Relaxed structures from a DFT study of interstitial Al at the C core of the basal 90° Shockley partial in SiC (P63mc)

They can include metastable forms and reference structures, such as a clean host or a free molecule. Learned potentials proposed many of the starting structures, and made any amorphous part.

The defect in the dipole's cell (AlC448Si448, net moment 1 μB), relaxed in r2SCAN:
897
Lattice="19.5527 -20.1928 -1.5565 17.7566 20.1928 1.5522 0 0 12.3107" pbc="T T T"
C 17.563 -17.967 -0.02
Si 19.35 -17.342 -0.017
C 19.443 -15.449 -0.015
Si 15.932 -14.797 -0.015
Si 21.23 -14.82 -0.016
C 15.967 -12.908 -0.013
C 21.278 -12.918 -0.014
Si 14.204 -12.279 -0.013
Si 19.507 -12.288 -0.013
Si 24.843 -12.303 -0.017
C 14.208 -10.408 -0.012
C 19.522 -10.397 -0.011
C 24.863 -10.395 -0.012
Si 12.433 -9.796 -0.014
Si 17.745 -9.769 -0.011
Si 23.082 -9.753 -0.011
Si 28.431 -9.765 -0.013
C 12.424 -7.927 -0.019
C 17.73 -7.878 -0.009
C 23.08 -7.844 -0.008
C 28.443 -7.835 -0.007
Si 8.888 -7.332 -0.027
Si 14.187 -7.299 -0.013
Si 19.498 -7.243 -0.008
Si 24.861 -7.198 -0.007
Si 30.235 -7.211 -0.016
C 8.899 -5.474 -0.05
C 14.161 -5.43 -0.012
C 19.451 -5.354 -0.006
C 24.836 -5.286 -0.002
C 30.261 -5.293 -0.021
Si 10.67 -4.895 -0.015
Si 5.411 -4.787 -0.026
Si 15.903 -4.764 -0.007
Si 21.214 -4.707 -0.007
Si 32.08 -4.694 -0.014
Si 26.623 -4.619 0.031
C 10.7 -3.07 -0.005
C 5.481 -2.899 -0.028
C 15.826 -2.875 -0.002
C 21.105 -2.812 -0.009
C 32.159 -2.788 -0.02
Si 14.051 -2.285 0
Si 3.76 -2.229 -0.018
Si 19.289 -2.201 -0.003
Si 24.651 -2.115 0.013
Si 30.372 -2.11 -0.031
C 13.908 -0.394 0
C 3.897 -0.33 -0.017
C 19.081 -0.315 0.001
C 35.986 -0.306 -0.015
Si 12.139 0.162 0.03
C 26.569 -2.685 0.091
Si 27.169 0.54 0.37
Al 9.796 0.072 1.081
C 8.108 -2.904 1.391
Si 25.082 0.539 1.405
C 20.207 -17.979 1.527
Si 22.01 -17.356 1.531
C 22.104 -15.461 1.526
C 16.797 -15.434 1.523
Si 18.574 -14.808 1.522
Si 23.901 -14.838 1.526
C 13.323 -12.884 1.527
C 18.619 -12.913 1.524
C 23.945 -12.929 1.525
Si 16.853 -12.284 1.525
Si 22.171 -12.29 1.525
C 11.55 -10.411 1.527
C 16.862 -10.403 1.527
C 22.19 -10.391 1.527
C 27.538 -10.41 1.526
Si 9.774 -9.8 1.524
Si 15.088 -9.784 1.528
Si 20.408 -9.761 1.528
Si 25.759 -9.752 1.527
C 9.773 -7.935 1.513
C 15.074 -7.904 1.528
C 20.397 -7.863 1.531
C 25.764 -7.832 1.531
Si 11.545 -7.336 1.526
Si 16.835 -7.264 1.531
Si 22.172 -7.225 1.531
Si 27.551 -7.189 1.536
C 11.541 -5.483 1.528
C 6.276 -5.414 1.51
C 16.793 -5.381 1.535
C 22.129 -5.331 1.533
C 27.56 -5.27 1.547
Si 8.048 -4.806 1.467
Si 13.287 -4.822 1.531
Si 18.545 -4.731 1.535
Si 23.9 -4.676 1.535
Si 29.386 -4.659 1.532
C 13.258 -2.954 1.541
C 2.879 -2.859 1.528
C 18.441 -2.839 1.538
C 23.787 -2.781 1.537
C 29.454 -2.762 1.531
Si 11.508 -2.379 1.531
Si 6.375 -2.274 1.492
Si 16.643 -2.228 1.547
Si 21.953 -2.174 1.535
Si 33.11 -2.177 1.523
C 6.338 -0.387 1.529
C 1.3 -0.315 1.539
C 21.707 -0.292 1.533
C 33.346 -0.284 1.496
Si 3.09 0.308 1.54
Si 19.91 0.327 1.544
Si 35.143 0.334 1.517
Si 29.919 0.393 1.522
C 8.768 2.07 1.451
C 3.307 2.199 1.537
C 19.73 2.22 1.545
Si 10.727 2.696 1.548
Si 5.113 2.831 1.531
Si 21.472 2.868 1.542
Si 31.849 2.892 1.54
C 10.641 4.605 1.542
C 5.222 4.72 1.532
C 16.063 4.702 1.546
C 21.396 4.753 1.546
C 31.914 4.778 1.54
Si 7.031 5.318 1.519
Si 12.449 5.281 1.547
Si 17.835 5.351 1.545
Si 28.422 5.46 1.547
C 7.067 7.234 1.533
C 12.428 7.199 1.545
C 17.795 7.248 1.544
C 23.118 7.29 1.548
C 28.423 7.324 1.542
Si 10.645 7.843 1.542
Si 16.008 7.862 1.545
Si 21.342 7.894 1.545
Si 26.65 7.922 1.548
C 10.655 9.762 1.544
C 16.005 9.758 1.544
C 21.331 9.774 1.543
C 26.644 9.784 1.54
Si 14.227 10.394 1.545
Si 19.559 10.401 1.543
Si 24.87 10.397 1.541
C 14.251 12.302 1.546
C 19.575 12.292 1.542
C 24.872 12.268 1.535
Si 16.04 12.926 1.544
Si 21.351 12.91 1.538
C 16.094 14.821 1.545
C 21.392 14.794 1.536
Si 17.889 15.45 1.542
C 17.994 17.347 1.544
Si 16.244 17.992 1.544
Si 27.663 -2.094 1.607
C 11.493 -0.542 1.559
C 16.431 -0.342 1.565
Si 14.611 0.258 1.595
C 14.383 2.155 1.559
C 30.075 2.287 1.556
C 24.909 2.39 1.552
Si 16.156 2.809 1.551
Si 26.659 2.995 1.601
C 26.661 4.851 1.573
Si 23.146 5.41 1.552
C 28.152 -0.24 1.737
Si 7.782 0.509 2.057
C 8.988 -0.52 2.828
Si 8.891 -7.321 3.043
C 8.898 -5.455 3.019
Si 8.948 -2.336 2.959
Si 24.692 -2.119 3.045
C 30.811 -0.252 3.012
C 24.419 -0.235 3.002
Si 32.552 0.358 3.048
C 17.557 -17.966 3.06
Si 19.345 -17.339 3.063
C 19.439 -15.446 3.062
Si 15.941 -14.783 3.063
Si 21.226 -14.817 3.063
C 15.974 -12.9 3.065
C 21.275 -12.916 3.063
Si 14.206 -12.28 3.067
Si 19.505 -12.287 3.064
Si 24.844 -12.301 3.063
C 14.209 -10.41 3.068
C 19.52 -10.396 3.067
C 24.864 -10.393 3.066
Si 12.436 -9.8 3.066
Si 17.743 -9.77 3.068
Si 23.083 -9.752 3.067
Si 28.432 -9.762 3.068
C 12.429 -7.935 3.063
C 17.728 -7.879 3.07
C 23.08 -7.843 3.069
C 28.443 -7.833 3.075
Si 14.187 -7.298 3.069
Si 19.496 -7.244 3.07
Si 24.862 -7.198 3.069
Si 30.235 -7.21 3.076
C 14.16 -5.428 3.075
C 19.449 -5.356 3.074
C 24.838 -5.289 3.07
C 30.263 -5.293 3.083
Si 10.663 -4.857 3.056
Si 5.424 -4.778 3.054
Si 15.898 -4.758 3.077
Si 21.212 -4.709 3.072
Si 32.087 -4.701 3.072
Si 26.626 -4.622 3.076
C 10.67 -2.997 3.065
C 5.512 -2.885 3.051
C 15.81 -2.866 3.087
C 21.098 -2.817 3.073
C 32.178 -2.806 3.075
C 26.577 -2.689 3.079
Si 14.024 -2.268 3.096
Si 3.774 -2.238 3.071
Si 19.285 -2.202 3.078
Si 30.409 -2.114 3.068
C 3.888 -0.342 3.11
C 19.069 -0.318 3.077
C 35.978 -0.304 3.069
Si 0.473 0.322 3.086
Si 17.271 0.304 3.094
Si 22.564 0.362 3.051
C 11.637 2.073 3.104
C 5.972 2.194 3.074
C 17.075 2.198 3.087
C 22.357 2.249 3.083
C 32.699 2.253 3.073
C 27.521 2.378 3.147
Si 7.855 2.78 3.078
Si 13.447 2.752 3.097
Si 18.829 2.842 3.082
Si 24.071 2.934 3.102
Si 34.472 2.869 3.071
Si 29.27 2.999 3.091
C 7.923 4.676 3.06
C 13.364 4.657 3.087
C 18.74 4.73 3.083
C 24.029 4.806 3.101
C 29.295 4.852 3.081
Si 9.741 5.271 3.085
Si 15.149 5.321 3.085
Si 20.5 5.377 3.084
Si 31.064 5.435 3.079
Si 25.78 5.451 3.107
C 9.751 7.199 3.081
C 15.115 7.227 3.084
C 20.462 7.267 3.083
C 25.768 7.317 3.091
Si 13.326 7.846 3.084
Si 7.97 7.864 3.077
Si 18.682 7.879 3.082
Si 23.994 7.914 3.086
Si 29.308 7.92 3.082
C 13.328 9.756 3.083
C 18.673 9.768 3.081
C 23.986 9.782 3.079
Si 11.551 10.411 3.083
Si 16.898 10.397 3.082
Si 22.216 10.405 3.08
C 11.568 12.336 3.085
C 16.92 12.296 3.082
C 22.227 12.29 3.077
Si 13.366 12.945 3.083
Si 18.702 12.922 3.081
Si 24.003 12.898 3.071
C 13.41 14.846 3.083
C 18.754 14.812 3.081
Si 20.539 15.438 3.077
Si 15.219 15.463 3.083
C 15.321 17.362 3.082
Si 18.896 17.981 3.085
C 13.764 -0.386 3.167
Si 11.856 0.16 3.203
Si 5.638 0.284 3.164
Si 27.871 0.566 3.44
Si 8.459 0.236 4.411
C 8.102 -2.979 4.509
Si 29.962 0.54 4.469
C 20.204 -17.975 4.602
Si 22.005 -17.35 4.608
C 22.1 -15.455 4.602
C 16.793 -15.435 4.601
Si 18.571 -14.807 4.602
Si 23.898 -14.832 4.604
C 13.319 -12.891 4.606
C 18.617 -12.912 4.603
C 23.942 -12.926 4.602
Si 16.852 -12.283 4.605
Si 22.169 -12.287 4.602
C 11.55 -10.411 4.605
C 16.862 -10.402 4.607
C 22.189 -10.389 4.605
C 27.538 -10.407 4.604
Si 9.775 -9.802 4.598
Si 15.087 -9.782 4.607
Si 20.408 -9.759 4.606
Si 25.76 -9.749 4.605
C 9.772 -7.938 4.583
C 15.074 -7.901 4.61
C 20.399 -7.86 4.608
C 25.763 -7.828 4.609
Si 11.542 -7.333 4.596
Si 16.834 -7.262 4.61
Si 22.175 -7.222 4.608
Si 27.546 -7.179 4.614
C 11.532 -5.478 4.596
C 6.272 -5.434 4.588
C 16.791 -5.379 4.615
C 22.136 -5.325 4.61
C 27.538 -5.246 4.626
Si 8.045 -4.844 4.561
Si 13.272 -4.813 4.612
Si 18.543 -4.73 4.614
Si 23.912 -4.668 4.608
Si 29.34 -4.608 4.608
C 2.887 -2.86 4.612
C 13.222 -2.934 4.628
C 18.437 -2.838 4.618
C 23.821 -2.765 4.6
C 29.336 -2.634 4.603
Si 11.454 -2.392 4.648
Si 6.412 -2.269 4.59
Si 16.641 -2.224 4.625
Si 21.965 -2.172 4.605
Si 33.12 -2.178 4.605
C 6.619 -0.37 4.64
C 1.322 -0.315 4.637
C 16.442 -0.337 4.636
C 21.708 -0.292 4.581
C 33.346 -0.285 4.603
Si 19.909 0.328 4.605
Si 35.14 0.336 4.612
Si 25.123 0.389 4.601
C 8.793 2.121 4.563
C 3.328 2.197 4.636
C 14.4 2.167 4.633
C 19.725 2.221 4.619
C 24.957 2.288 4.633
C 30.133 2.39 4.619
Si 10.68 2.681 4.627
Si 5.147 2.815 4.646
Si 16.164 2.818 4.626
Si 21.465 2.869 4.619
Si 31.882 2.936 4.614
C 10.651 4.615 4.622
C 5.233 4.712 4.628
C 16.07 4.708 4.623
C 21.393 4.755 4.622
C 26.659 4.837 4.648
C 31.933 4.807 4.616
Si 7.04 5.321 4.618
Si 12.448 5.286 4.625
Si 17.839 5.355 4.622
Si 23.14 5.423 4.627
Si 28.422 5.45 4.63
C 7.069 7.237 4.617
C 12.432 7.207 4.623
C 17.797 7.251 4.621
C 23.114 7.298 4.624
C 28.423 7.318 4.623
Si 10.649 7.848 4.62
Si 16.011 7.865 4.621
Si 21.34 7.898 4.621
Si 26.65 7.921 4.626
C 10.655 9.767 4.621
C 16.006 9.761 4.62
C 21.33 9.777 4.618
C 26.644 9.782 4.616
Si 14.228 10.397 4.621
Si 19.56 10.403 4.619
Si 24.872 10.399 4.616
C 14.25 12.305 4.622
C 19.578 12.295 4.619
C 24.875 12.273 4.609
Si 16.04 12.927 4.621
Si 21.355 12.915 4.616
C 16.094 14.822 4.621
C 21.4 14.801 4.614
Si 17.89 15.451 4.621
C 17.995 17.35 4.625
Si 16.242 17.992 4.624
Si 27.384 -2.065 4.673
Si 3.127 0.307 4.67
Si 14.633 0.272 4.658
Si 26.666 2.976 4.675
C 26.897 -0.233 4.8
C 11.069 -0.566 4.885
C 9.524 -0.55 5.654
Si 9.002 -2.38 6.009
C 17.557 -17.965 6.134
Si 19.343 -17.337 6.136
C 19.438 -15.445 6.139
Si 15.93 -14.797 6.141
Si 21.224 -14.814 6.138
C 15.967 -12.908 6.142
C 21.274 -12.914 6.14
Si 14.203 -12.279 6.143
Si 19.505 -12.285 6.142
Si 24.845 -12.299 6.138
C 14.207 -10.408 6.144
C 19.52 -10.395 6.144
C 24.864 -10.392 6.143
Si 12.433 -9.796 6.144
Si 17.744 -9.768 6.145
Si 23.083 -9.751 6.144
Si 28.433 -9.761 6.143
C 12.422 -7.926 6.143
C 17.73 -7.878 6.147
C 23.08 -7.843 6.147
C 28.443 -7.833 6.148
Si 8.89 -7.347 6.121
Si 14.183 -7.292 6.148
Si 19.498 -7.243 6.148
Si 24.861 -7.197 6.148
Si 30.235 -7.21 6.139
C 8.902 -5.499 6.098
C 30.261 -5.293 6.134
Si 10.662 -4.897 6.145
Si 5.42 -4.795 6.126
Si 21.214 -4.707 6.149
Si 32.08 -4.694 6.141
C 5.505 -2.907 6.118
C 21.105 -2.811 6.147
C 32.157 -2.788 6.134
Si 30.371 -2.11 6.124
C 24.242 -0.26 6.104
C 35.988 -0.305 6.144
C 30.63 -0.218 6.076
Si 22.501 0.353 6.13
Si 32.481 0.369 6.119
Si 7.944 2.741 6.132
C 7.944 4.66 6.147
Si 23.999 12.887 6.148
C 14.15 -5.417 6.155
C 19.452 -5.354 6.15
C 24.836 -5.286 6.153
Si 15.894 -4.756 6.154
Si 26.624 -4.619 6.187
C 10.676 -3.07 6.166
C 15.803 -2.865 6.164
C 26.569 -2.685 6.246
Si 14.019 -2.264 6.17
Si 3.795 -2.231 6.15
Si 19.289 -2.199 6.153
Si 24.652 -2.115 6.168
C 13.819 -0.376 6.198
C 4.045 -0.336 6.203
C 19.082 -0.313 6.157
Si 0.47 0.325 6.161
Si 5.93 0.255 6.246
Si 17.27 0.308 6.171
C 11.693 2.11 6.161
C 6.079 2.156 6.179
C 17.075 2.201 6.167
C 22.348 2.249 6.153
C 32.685 2.254 6.151
C 27.51 2.357 6.226
Si 13.47 2.784 6.164
Si 18.83 2.842 6.161
Si 24.065 2.939 6.155
Si 29.262 2.948 6.174
Si 34.464 2.868 6.152
C 13.38 4.68 6.163
C 18.742 4.73 6.161
C 24.026 4.808 6.159
C 29.288 4.821 6.167
Si 9.753 5.282 6.158
Si 15.159 5.333 6.161
Si 20.501 5.377 6.161
Si 25.78 5.448 6.18
Si 31.057 5.424 6.157
C 9.753 7.209 6.159
C 15.122 7.235 6.161
C 20.463 7.267 6.16
C 25.768 7.316 6.167
Si 7.973 7.869 6.156
Si 13.332 7.853 6.16
Si 18.682 7.88 6.16
Si 23.994 7.912 6.162
Si 29.308 7.921 6.16
C 13.332 9.759 6.16
C 18.673 9.768 6.158
C 23.986 9.781 6.155
Si 11.554 10.409 6.161
Si 16.898 10.397 6.159
Si 22.215 10.402 6.156
C 11.574 12.327 6.164
C 16.92 12.296 6.159
C 22.225 12.284 6.154
Si 13.369 12.943 6.163
Si 18.702 12.921 6.158
C 13.416 14.843 6.165
C 18.755 14.812 6.158
Si 20.542 15.437 6.157
Si 15.222 15.462 6.162
C 15.327 17.361 6.163
Si 18.903 17.981 6.167
Si 12.02 0.212 6.255
Si 27.169 0.54 6.525
Si 9.447 0.203 7.424
C 8.082 -3.025 7.536
Si 8.04 -4.872 7.619
C 33.341 -0.284 7.649
Si 25.082 0.539 7.56
C 8.967 2.1 7.603
C 20.201 -17.976 7.672
Si 22.004 -17.349 7.67
C 22.099 -15.454 7.674
C 16.796 -15.434 7.678
Si 18.572 -14.806 7.678
Si 23.897 -14.834 7.669
C 13.323 -12.885 7.682
C 18.618 -12.912 7.68
C 23.943 -12.927 7.675
Si 16.852 -12.284 7.68
Si 22.169 -12.288 7.679
C 11.55 -10.413 7.683
C 16.862 -10.402 7.682
C 22.189 -10.39 7.682
C 27.538 -10.408 7.681
Si 9.775 -9.804 7.68
Si 15.087 -9.783 7.683
Si 20.408 -9.761 7.683
Si 25.76 -9.751 7.682
C 9.771 -7.94 7.669
C 15.074 -7.902 7.683
C 20.398 -7.863 7.686
C 25.765 -7.831 7.686
Si 11.54 -7.331 7.686
Si 16.835 -7.262 7.686
Si 22.173 -7.225 7.686
Si 27.551 -7.189 7.692
C 11.526 -5.473 7.693
C 6.263 -5.445 7.666
C 16.792 -5.379 7.69
C 22.13 -5.331 7.688
C 27.56 -5.27 7.703
Si 13.26 -4.797 7.691
Si 18.544 -4.73 7.689
Si 23.901 -4.675 7.69
Si 29.386 -4.659 7.687
C 2.887 -2.865 7.68
C 13.195 -2.908 7.708
C 18.439 -2.837 7.692
C 23.789 -2.781 7.692
C 29.453 -2.762 7.687
Si 6.383 -2.349 7.672
Si 11.423 -2.321 7.7
Si 16.64 -2.222 7.7
Si 21.956 -2.174 7.689
Si 33.108 -2.177 7.677
C 1.326 -0.314 7.69
C 16.427 -0.335 7.716
C 21.711 -0.291 7.687
Si 3.136 0.309 7.7
Si 14.609 0.277 7.743
Si 19.916 0.329 7.696
Si 35.135 0.336 7.669
Si 29.918 0.393 7.677
C 3.329 2.203 7.694
C 14.391 2.171 7.715
C 19.731 2.222 7.7
C 30.075 2.287 7.711
C 24.909 2.39 7.707
Si 5.159 2.807 7.692
Si 10.756 2.752 7.691
Si 16.161 2.818 7.706
Si 21.472 2.869 7.697
Si 31.847 2.893 7.695
C 5.231 4.709 7.691
C 10.685 4.657 7.698
C 16.069 4.71 7.702
C 21.397 4.754 7.701
C 31.913 4.778 7.696
C 26.661 4.851 7.728
Si 7.041 5.319 7.677
Si 12.468 5.31 7.702
Si 17.839 5.355 7.7
Si 23.147 5.41 7.706
Si 28.422 5.46 7.702
C 7.068 7.238 7.69
C 12.441 7.221 7.7
C 17.798 7.251 7.699
C 23.119 7.29 7.702
C 28.423 7.324 7.698
Si 10.651 7.85 7.699
Si 16.012 7.866 7.7
Si 21.342 7.894 7.699
Si 26.65 7.922 7.703
C 10.656 9.768 7.701
C 16.006 9.761 7.699
C 21.331 9.773 7.695
C 26.645 9.783 7.694
Si 14.228 10.397 7.7
Si 19.559 10.4 7.697
Si 24.869 10.394 7.694
C 14.251 12.303 7.701
C 19.576 12.292 7.696
C 24.87 12.263 7.687
Si 16.04 12.926 7.699
Si 21.353 12.908 7.693
C 16.095 14.821 7.7
C 21.397 14.791 7.691
Si 17.89 15.449 7.698
C 17.996 17.345 7.701
Si 16.246 17.992 7.701
Si 27.662 -2.094 7.762
C 11.203 -0.429 7.788
Si 26.659 2.995 7.756
C 6.749 -0.51 7.887
C 28.151 -0.24 7.892
C 8.271 -0.522 8.642
Si 8.819 -2.352 9.081
Si 7.925 2.723 9.141
C 17.556 -17.966 9.213
Si 19.344 -17.339 9.213
C 19.438 -15.447 9.216
Si 15.942 -14.784 9.219
Si 21.225 -14.816 9.215
C 15.973 -12.9 9.221
C 21.275 -12.916 9.218
Si 14.206 -12.281 9.222
Si 19.505 -12.287 9.22
Si 24.845 -12.304 9.213
C 14.208 -10.41 9.222
C 19.521 -10.396 9.222
C 24.865 -10.395 9.22
Si 12.435 -9.799 9.221
Si 17.744 -9.77 9.222
Si 23.083 -9.753 9.222
Si 28.432 -9.763 9.223
C 12.428 -7.934 9.218
C 17.73 -7.88 9.224
C 23.081 -7.844 9.224
C 28.443 -7.834 9.231
Si 8.889 -7.335 9.204
Si 14.186 -7.294 9.22
Si 19.497 -7.244 9.225
Si 24.862 -7.199 9.225
Si 30.235 -7.211 9.232
C 8.887 -5.478 9.182
C 14.155 -5.42 9.221
C 19.451 -5.356 9.227
C 24.838 -5.29 9.226
C 30.263 -5.294 9.239
Si 5.413 -4.807 9.214
Si 10.631 -4.839 9.211
Si 15.895 -4.756 9.228
Si 21.213 -4.709 9.226
Si 32.086 -4.702 9.227
Si 26.626 -4.622 9.232
C 5.495 -2.928 9.217
C 10.589 -2.948 9.222
C 15.805 -2.863 9.235
C 21.101 -2.817 9.227
C 32.177 -2.807 9.23
C 26.577 -2.689 9.234
Si 14.018 -2.26 9.244
Si 3.779 -2.242 9.219
Si 19.289 -2.201 9.23
Si 24.692 -2.118 9.201
Si 30.409 -2.115 9.223
C 3.953 -0.341 9.24
C 19.077 -0.316 9.226
C 30.809 -0.252 9.168
C 35.97 -0.304 9.213
C 24.419 -0.235 9.157
Si 0.461 0.324 9.221
Si 17.285 0.308 9.238
Si 22.565 0.362 9.206
Si 32.55 0.358 9.203
C 6.043 2.143 9.213
C 17.079 2.202 9.242
C 22.357 2.25 9.238
C 32.697 2.253 9.228
Si 18.831 2.845 9.238
Si 34.469 2.87 9.225
Si 29.27 2.999 9.247
C 7.939 4.646 9.193
C 13.376 4.674 9.243
C 18.742 4.732 9.239
C 29.295 4.851 9.237
Si 9.749 5.273 9.229
Si 15.156 5.33 9.242
Si 20.501 5.378 9.239
Si 31.064 5.435 9.235
C 9.751 7.203 9.237
C 15.12 7.234 9.24
C 20.463 7.267 9.238
C 25.769 7.317 9.246
Si 7.972 7.866 9.231
Si 13.33 7.853 9.241
Si 18.683 7.88 9.238
Si 23.994 7.911 9.241
Si 29.308 7.918 9.238
C 13.33 9.76 9.241
C 18.673 9.767 9.237
C 23.985 9.778 9.234
Si 11.552 10.412 9.24
Si 16.898 10.397 9.238
Si 22.213 10.398 9.235
C 11.568 12.337 9.242
C 16.919 12.295 9.238
C 22.221 12.278 9.232
Si 13.366 12.945 9.239
Si 18.701 12.919 9.236
Si 23.995 12.879 9.226
C 13.41 14.846 9.238
C 18.754 14.809 9.235
Si 20.541 15.433 9.231
Si 15.218 15.463 9.237
C 15.318 17.361 9.235
Si 18.905 17.98 9.237
C 13.76 -0.376 9.297
Si 5.756 0.248 9.27
C 11.67 2.107 9.262
C 27.521 2.378 9.302
Si 13.459 2.774 9.256
Si 24.071 2.934 9.257
C 24.029 4.806 9.256
Si 25.781 5.45 9.262
Si 11.891 0.202 9.355
Si 27.871 0.566 9.597
Si 8.339 0.208 10.457
Si 29.962 0.54 10.625
C 20.203 -17.978 10.75
Si 22.002 -17.353 10.747
Si 23.898 -14.833 10.745
C 9.77 -7.935 10.746
Si 11.54 -7.328 10.747
C 11.527 -5.468 10.74
Si 8.026 -4.859 10.716
C 8.056 -3.003 10.664
C 21.709 -0.292 10.737
C 8.763 2.083 10.684
Si 5.145 2.814 10.747
Si 7.04 5.305 10.744
C 22.101 -15.458 10.752
C 16.795 -15.437 10.757
Si 18.573 -14.81 10.758
C 13.319 -12.891 10.761
C 18.619 -12.914 10.759
C 23.943 -12.927 10.752
Si 16.854 -12.284 10.76
Si 22.17 -12.289 10.756
C 11.549 -10.411 10.759
C 16.863 -10.403 10.762
C 22.189 -10.391 10.76
C 27.537 -10.413 10.758
Si 9.774 -9.801 10.757
Si 15.088 -9.783 10.76
Si 20.409 -9.76 10.761
Si 25.759 -9.753 10.76
C 15.075 -7.903 10.759
C 20.399 -7.861 10.763
C 25.763 -7.83 10.764
Si 16.836 -7.264 10.762
Si 22.175 -7.222 10.764
Si 27.546 -7.181 10.77
C 6.259 -5.45 10.751
C 16.794 -5.381 10.764
C 22.136 -5.326 10.765
C 27.538 -5.247 10.781
Si 13.275 -4.818 10.761
Si 18.546 -4.731 10.766
Si 23.912 -4.668 10.763
Si 29.34 -4.608 10.764
C 2.875 -2.865 10.755
C 13.229 -2.943 10.769
C 18.443 -2.839 10.768
C 23.822 -2.766 10.755
C 29.337 -2.634 10.759
Si 11.467 -2.393 10.776
Si 6.373 -2.287 10.757
Si 16.651 -2.226 10.77
Si 21.966 -2.172 10.76
Si 33.12 -2.178 10.759
Si 27.383 -2.065 10.829
C 6.564 -0.388 10.827
C 1.296 -0.315 10.758
C 16.465 -0.338 10.772
C 33.345 -0.285 10.756
Si 3.086 0.31 10.759
Si 14.67 0.274 10.78
Si 19.91 0.327 10.759
Si 35.139 0.335 10.762
Si 25.123 0.389 10.757
C 3.318 2.202 10.76
C 14.404 2.167 10.789
C 19.725 2.22 10.775
C 24.956 2.288 10.789
C 30.133 2.39 10.775
Si 10.67 2.662 10.768
Si 16.168 2.82 10.783
Si 21.465 2.868 10.775
Si 31.882 2.935 10.77
Si 26.665 2.976 10.83
C 10.643 4.602 10.777
C 5.227 4.71 10.758
C 16.071 4.709 10.78
C 21.393 4.755 10.778
C 26.659 4.837 10.804
C 31.934 4.807 10.772
Si 12.443 5.28 10.778
Si 17.84 5.355 10.779
Si 23.14 5.423 10.783
Si 28.422 5.449 10.786
C 7.07 7.228 10.764
C 12.429 7.202 10.777
C 17.798 7.251 10.778
C 23.115 7.298 10.78
C 28.423 7.317 10.778
Si 10.647 7.844 10.776
Si 16.011 7.864 10.778
Si 21.34 7.896 10.778
Si 26.651 7.92 10.782
C 10.655 9.764 10.778
C 16.006 9.76 10.778
C 21.329 9.773 10.775
C 26.645 9.781 10.773
Si 14.228 10.396 10.779
Si 19.558 10.399 10.776
Si 24.87 10.393 10.772
C 14.25 12.304 10.778
C 19.573 12.289 10.775
C 24.87 12.264 10.766
Si 16.04 12.926 10.777
Si 21.349 12.904 10.771
C 16.093 14.821 10.775
C 21.391 14.785 10.769
Si 17.888 15.449 10.773
C 17.992 17.347 10.772
Si 16.24 17.992 10.773
C 11.129 -0.566 10.95
C 26.896 -0.233 10.956
C 9.588 -0.603 11.525
Si 9.029 -2.373 12.102
C 30.633 -0.218 12.232
Si 7.856 2.739 12.225
C 24.241 -0.261 12.261
Si 0.465 0.323 12.304
Si 5.677 0.295 12.287
Si 17.271 0.304 12.325
Si 22.499 0.352 12.287
Si 32.484 0.369 12.275
C 11.663 2.063 12.319
C 5.998 2.173 12.301
C 17.075 2.197 12.324
C 22.348 2.248 12.309
C 32.687 2.254 12.307
Si 13.461 2.768 12.323
Si 18.83 2.839 12.318
Si 24.065 2.938 12.311
Si 29.262 2.948 12.329
Si 34.467 2.866 12.308
C 7.923 4.647 12.287
C 13.367 4.663 12.319
C 18.741 4.728 12.318
C 24.026 4.808 12.315
C 29.288 4.82 12.323
Si 9.735 5.261 12.304
Si 15.153 5.325 12.318
Si 20.501 5.376 12.318
Si 25.78 5.448 12.336
Si 31.058 5.424 12.313
C 9.748 7.194 12.314
C 15.117 7.228 12.317
C 20.463 7.266 12.317
C 25.768 7.316 12.323
Si 13.326 7.844 12.316
Si 7.97 7.861 12.307
Si 18.682 7.879 12.317
Si 23.994 7.912 12.319
Si 29.308 7.92 12.315
C 13.33 9.752 12.317
C 18.672 9.766 12.316
C 23.985 9.78 12.313
Si 11.553 10.406 12.317
Si 16.898 10.396 12.316
Si 22.213 10.399 12.313
C 11.574 12.325 12.319
C 16.918 12.295 12.316
C 22.22 12.279 12.31
Si 13.368 12.942 12.319
Si 18.7 12.919 12.314
Si 23.994 12.878 12.307
C 13.416 14.842 12.32
C 18.751 14.809 12.312
Si 20.536 15.433 12.308
Si 15.222 15.462 12.316
C 15.327 17.36 12.316
Si 18.893 17.98 12.311
C 27.51 2.357 12.382
